Calculated properties

Compound; Space group; Functional; Formation energy [eV/atom]
KCsS; F-43m; MACE-MPA-0+D3(BJ) (machine-learned potential); -1.11